DFT results

According to r2SCAN meta-GGA, Na10OPd5S9 in P1, triclinic (middle dopant pair) has an energy change ΔE on forming the pair from isolated defects of -0.080 eV.
At the r2SCAN+SOC level, B7W6Zr in C2/c, monoclinic (pair in the far arrangement) (remark: doubtful: it includes the strain energy of another functional's geometry) shows an energy change ΔE on forming the pair from isolated defects of 0.017 eV.
According to DFT (PBEsol), Ta7PbW8 in Amm2 (middle pair) (remark: doubtful) has an energy change ΔE on forming the pair from isolated defects of -0.137 eV.
At the HSE12 level, AlB6Nb7 in P-1, triclinic (pair in the far arrangement) (remark: doubtful: it includes the strain energy of another functional's geometry) shows an energy change ΔE on forming the pair from isolated defects of -0.304 eV.